Simulation summary

We ran r²SCAN on C trapped at a vacancy of Pd in Pd2Si in P-62m (the lowest of the inequivalent Pd sites) (remark: not checked against measurements) and found that its common logarithm of the vacancy content per matrix atom that puts half of the C in C–vacancy complexes at 100 °C is -4.2, its common logarithm of the vacancy content per matrix atom that puts half of the C in C–vacancy complexes at 400 °C is -2.8 and its common logarithm of the vacancy content per matrix atom that puts half of the C in C–vacancy complexes at 800 °C is -2.2.
We ran r²SCAN on carbon trapped by the titanium vacancy in RuTi in No. 221 (remark: not checked against measurements) and found that its common logarithm of the vacancy content per matrix atom that puts half of the C in C–vacancy complexes at 100 °C is -6.5, its common logarithm of the vacancy content per matrix atom that puts half of the C in C–vacancy complexes at 400 °C is -4.1 and its common logarithm of the vacancy content per matrix atom that puts half of the C in C–vacancy complexes at 800 °C is -2.9.
When carbon trapped by the silicon vacancy in Ti5Si3 in No. 193 is calculated with r²SCAN+rVV10 on rescaled r²SCAN geometries (remark: not checked against measurements), the common logarithm of the vacancy content per matrix atom that puts half of the C in C–vacancy complexes at 100 °C is -4.9, the common logarithm of the vacancy content per matrix atom that puts half of the C in C–vacancy complexes at 400 °C is -3.3 and the common logarithm of the vacancy content per matrix atom that puts half of the C in C–vacancy complexes at 800 °C is -2.5.
When C trapped at a vacancy of B in TiB2 in P6/mmm is calculated with r²SCAN+rVV10 on rescaled r²SCAN geometries (remark: not checked against measurements), the common logarithm of the vacancy content per matrix atom that puts half of the C in C–vacancy complexes at 100 °C is -109.1, the common logarithm of the vacancy content per matrix atom that puts half of the C in C–vacancy complexes at 400 °C is -60.2 and the common logarithm of the vacancy content per matrix atom that puts half of the C in C–vacancy complexes at 800 °C is -37.6.
We ran r²SCAN on carbon trapped by the aluminum vacancy in Mo3Al in No. 223 (remark: not checked against measurements) and found that its common logarithm of the vacancy content per matrix atom that puts half of the C in C–vacancy complexes at 100 °C is -27.6, its common logarithm of the vacancy content per matrix atom that puts half of the C in C–vacancy complexes at 400 °C is -15.8 and its common logarithm of the vacancy content per matrix atom that puts half of the C in C–vacancy complexes at 800 °C is -10.3.